Computed values

monoclinic HfO2 (P21/c), Mg on Hf's site next to W on Hf's site, charge -1, spin 1/2, about C1 symmetry | HSE | total spin-up minus spin-down population of the Hf atoms 0.03 electrons | total spin-up minus spin-down population of the Mg atoms 0.00 electrons | total spin-up minus spin-down population of the O atoms 0.21 electrons | total spin-up minus spin-down population of the W atoms 0.76 electrons
HfZrO4 (hafnium zirconate) (Pc), Sr-W pair (Sr_Hf–W_Hf), ferroelectric orthorhombic phase with alternating (001) planes of Hf and Zr, q = +1, S = 1/2, near-C1 symmetry | HSE (remark: this charge is never the stable one) | total spin-up minus spin-down population of the Hf atoms -0.02 electrons | total spin-up minus spin-down population of the O atoms 1.00 electrons | total spin-up minus spin-down population of the Sr atoms 0.02 electrons | total spin-up minus spin-down population of the W atoms 0.00 electrons | total spin-up minus spin-down population of the Zr atoms -0.01 electrons